Calculations on ordered CsK0.5Rb0.5Te3 (Cm) with MS2 yield an excess enthalpy over a mechanical mixture of Cmc21 CsRbTe3 and Cmc21 CsKTe3 of 0.654 meV/atom.